Calculated properties

crystal; space group; functional; result; expt.
trigonal Sc₆N₇; No. 164; r²SCAN; "ρ 4.13 g/cm^3; E_hull (compound itself excluded from the hull) 159 meV/atom; cohesive energy 6.29 eV per atom; density of states at the Fermi level 0.14 per eV per atom"; -
monoclinic Ba₂InUS₆; No. 14; r²SCAN; "ρ 5.14 g/cm^3; E_hull (compound itself excluded from the hull) -12 meV/atom; cohesive energy 4.77 eV per atom"; -
thiospinel CuTi₂S₄; No. 227; r²SCAN; "ρ 3.84 g/cm^3; E_hull (compound itself excluded from the hull) -25 meV/atom; cohesive energy 4.94 eV per atom; density of states at the Fermi level 0.46 per eV per atom"; -
orthorhombic Nb₃W; No. 67; r²SCAN; "ρ 11.02 g/cm^3; E_hull (compound itself excluded from the hull) 26 meV/atom; cohesive energy 6.82 eV per atom; density of states at the Fermi level 1.10 per eV per atom"; -
cubic Ta₃VRe₄; No. 229; r²SCAN; "ρ 17.80 g/cm^3; E_hull (compound itself excluded from the hull) 43 meV/atom; cohesive energy 7.68 eV per atom; density of states at the Fermi level 0.24 per eV per atom"; -
tetragonal ordered Mg₀.₂₅Hg₀.₅Cd₀.₂₅S; No. 121; r2SCAN+rVV10; "ρ 5.62 g/cm^3; E_hull (compound itself excluded from the hull) 42 meV/atom; cohesive energy 2.82 eV per atom"; -
orthorhombic Rb₄Pt; No. 63; r2SCAN+rVV10; "ρ 2.74 g/cm^3; cohesive energy 1.89 eV per atom; density of states at the Fermi level 0.65 per eV per atom"; -
YTcRu; Imma; r²SCAN; "ρ 8.84 g/cm^3; E_hull (compound itself excluded from the hull) 16 meV/atom; cohesive energy 5.81 eV per atom; density of states at the Fermi level 0.84 per eV per atom"; -
monoclinic TlV₃O₉; No. 12; r2SCAN+rVV10; "ρ 5.32 g/cm^3; cohesive energy 5.47 eV per atom"; -
triclinic MgW₄O₁₂; No. 1; r2SCAN+U; "ρ 7.63 g/cm^3; E_hull (compound itself excluded from the hull) 79 meV/atom"; -
orthorhombic Fe₂Ni₃Cu; No. 65; r²SCAN; "ρ 8.74 g/cm^3; E_hull (compound itself excluded from the hull) 74 meV/atom; cohesive energy 4.54 eV per atom; density of states at the Fermi level 0.99 per eV per atom"; -
tetragonal ordered Hg₀.₅Cd₀.₂₅Zn₀.₂₅S; No. 111; r2SCAN+rVV10; "ρ 6.19 g/cm^3; E_hull (compound itself excluded from the hull) 33 meV/atom; cohesive energy 2.63 eV per atom"; -
tetragonal GeSi₄O₂S₄; No. 119; r²SCAN; "ρ 2.28 g/cm^3; E_hull (compound itself excluded from the hull) 151 meV/atom; cohesive energy 4.73 eV per atom"; -
tetragonal Na₅Ca₄V₄O₁₆F; No. 82; r²SCAN; "ρ 3.15 g/cm^3; E_hull (compound itself excluded from the hull) 13 meV/atom; cohesive energy 5.47 eV per atom"; -
Zr12O23; P1; r²SCAN; "ρ 5.74 g/cm^3; E_hull (compound itself excluded from the hull) 30 meV/atom; cohesive energy 7.48 eV per atom"; -
zincblende boron phosphide; No. 216; r²SCAN; "ρ 2.97 g/cm^3; E_hull (compound itself excluded from the hull) -294 meV/atom; cohesive energy 5.27 eV per atom"; density = 2.9 g/cm³, cohesive energy = 984 kJ/mol (heats of formation)
tetragonal CaMgAu₄O₈; No. 82; r²SCAN; "ρ 9.42 g/cm^3; E_hull (compound itself excluded from the hull) 15 meV/atom; cohesive energy 3.96 eV per atom"; -
tetragonal distrontium iridium tetroxide (Sr₂IrO₄); No. 142; r²SCAN; "ρ 7.38 g/cm^3; E_hull (compound itself excluded from the hull) 7 meV/atom; cohesive energy 5.35 eV per atom; density of states at the Fermi level 0.33 per eV per atom"; -
orthorhombic Sr₂ZnAs₂; No. 72; r2SCAN+rVV10; "ρ 4.88 g/cm^3; E_hull (compound itself excluded from the hull) -63 meV/atom; cohesive energy 3.50 eV per atom"; -
orthorhombic LiHf₂N₃; No. 71; r²SCAN; "ρ 9.93 g/cm^3; E_hull (compound itself excluded from the hull) -103 meV/atom; cohesive energy 6.56 eV per atom"; -
orthorhombic ordered Ta₀.₅Nb₀.₅Po₃; No. 38; r2SCAN+rVV10; "ρ 10.77 g/cm^3; E_hull (compound itself excluded from the hull) 13 meV/atom; cohesive energy 3.86 eV per atom; density of states at the Fermi level 0.48 per eV per atom"; -
La4Rh3; I-43d; r²SCAN; "ρ 7.90 g/cm^3; cohesive energy 5.31 eV per atom; density of states at the Fermi level 0.73 per eV per atom"; -
orthorhombic Ru₂Ir₂BeSi₂; No. 62; r²SCAN; "ρ 12.51 g/cm^3; cohesive energy 6.30 eV per atom; density of states at the Fermi level 0.478 per eV per atom"; -
triclinic MnFe₃O₄; No. 2; r2SCAN+U; "ρ 5.69 g/cm^3; E_hull (compound itself excluded from the hull) 38 meV/atom"; -